Calculated properties

According to r2SCAN with semicore states, a Ga atom (bonded to 4 O at 1.85 to 1.88 Å) in amorphous In-Ga-O with In:Ga = 1:1 (defect-free, melt-quenched sample 3) (remark: such values missed their lab check; a learned potential made the glass) has a quadrupole coupling C_Q of ⁷¹Ga of 13.1 MHz.
According to rev-vdW-DF2, cyclo[C(CHCH3)CHCHCHCHCH] adsorbed on Ru(0001) precovered with 2.0 CN per nm² (surface cell area 1.02 nm²) (remark: this method missed its lab check on clean surfaces) has a formation energy (against CH4(g) and H2(g)) of 4.70 eV and a change in adsorption energy from the clean surface (positive if weaker) of -0.19 eV.
At the HSE06 level, a substitutional iron impurity at the zirconium site (Fe<sub>Zr</sub>) in monoclinic ZrO<sub>2</sub> (charge +2, spin 3, about C1 symmetry, nucleus: O with 1 Fe at 1.80 Å and 2 Zr at 2.18 to 2.21 Å, 1.8 Å from the atom with the most spin) shows an isotropic ¹⁷O hyperfine coupling a of -4.86 MHz, an axial ¹⁷O hyperfine coupling b (A∥ = a + 2b) of -3.40 MHz, a quadrupole coupling eQVzz/h of ¹⁷O of -4.95 MHz, a field-gradient asymmetry η of 0.24, a net spin on the atom (in its Voronoi cell) of 0.131 electrons and a net s spin on the atom (in its PAW sphere) of 0.004 electrons.
According to RPBE, a single Ru atom adsorbed on Os(0001) (remark: the same calculation in r2SCAN+rVV10 missed its lab check on barriers; functionals disagree on its spin) has a hopping diffusion barrier in the easiest direction of 0.582 eV.
According to rev-vdW-DF2, the loss of one H atom from adsorbed CH<sub>3</sub>C(CH<sub>3</sub>)NC(CH<sub>3</sub>)N to the Al/Ni-terminated NiAl(110) surface, leaving CH<sub>3</sub>C(CH<sub>2</sub>)NC(CH<sub>3</sub>)N* and H* (remark: not checked against measurements) has a reaction energy (each species adsorbed separately) of 0.08 eV.
At the r2SCAN+rVV10 level, scandium- and phosphorus-doped TiO<sub>2</sub> anatase (1 Sc and 1 P in place of titanium in 8 formula units) (lowest in energy of the arrangements tried, relaxed to σ<sub>ij</sub> = 0, Cm space group) (remark: not checked against measurements) shows a largest displacement of O from its ideal site of 0.66 Å.
At the CCSD(T)//ωB97X-D3(BJ) level, the gas-phase dissociative ionization e⁻ + AlMe2(NMe2) → AlMe2 + NMe2⁺ + 2 e⁻ (remark: not checked against measurements; a ground state's spin is unsure; the ion is taken intact, though it has a lower isomer) shows a thermochemical threshold energy at 0 K of 13.10 eV.
At the HSE06 ΔSCF on r2SCAN+rVV10 geometries level, an N atom (in a molecule with no bond to the surface; bonded to H, C and Si; accepting an H bond from O) of intact adsorbed SiH2(NHtBu)2 on non-crystalline SiO<sub>2</sub> carrying 4.1 OH per nm² of surface (surface coverage 0.69 nm⁻²) (remark: its lab check passed, but had no case like this; one small patch, and a learned potential made the glass; the surface is metastable, as it has a lower form) shows a core-level N 1s binding energy (from the vacuum level of the adsorbate-free surface, calibrated to one measured line) of 404.00 eV.
According to r2SCAN+rVV10, the polar Pca2₁ phase of HfO<sub>2</sub> with 6.25 cat.% Si ((111)-oriented film, ε = -2% (biaxial), one Hf<sub>30</sub>Si<sub>2</sub>O<sub>64</sub> special quasirandom structure, monodomain, x1 along the long cell axis, x3 along P referenced to fluorite) (remark: not checked against measurements) has a piezoelectric constant e33 of -2.17 C/m², a piezoelectric constant e31 of -2.09 C/m², a piezoelectric constant e32 of -1.88 C/m², a piezoelectric constant e15 of -0.42 C/m² and a piezoelectric constant e24 of 0.87 C/m².
According to HSE06, Zn on Zr's site in ZrSiO4 (space group I41/amd) has a distance from the Zn atom to its nearest neighbour, O (charge 0) of 2.00 Å, a displacement of the Zn atom from the lattice site (charge 0) of 0.35 Å, a distance from the Zn atom to its nearest neighbour, O (charge -2) of 2.14 Å and a displacement of the Zn atom from the lattice site (charge -2) of 0.00 Å.
According to r2SCAN+rVV10, anatase TiO2 with 1 Sn for Ti in 8 formula units ((101) film at -2% biaxial strain, space group Cm) (remark: not checked against measurements) has a share of O in the valence band edge of 0.97 and a share of Ti in the conduction band edge of 0.98.
According to r2SCAN, an O atom (bonded to 2 In and 1 Zn; 3.97 Å from the defect) at interstitial H (charge -1; as H on metal; nearest metals Zn at 1.6 Å, Ga at 2.0 Å, Zn at 2.2 Å, Zn at 2.8 Å and Ga at 2.9 Å) in amorphous InGaZnO<sub>4</sub> quenched at 3 K/ps (remark: not checked against measurements; a learned potential made the glass; usually not the lowest form at this charge; without the cell's charged background, about 0.2 eV higher per unit of positive charge; with the core hole its sign may differ) has an initial-state O 1s binding-energy shift (relative to its element's mean in the defect-free film) of -0.39 eV and an initial-state O 1s binding-energy shift (relative to the same atom without the defect) of 0.07 eV.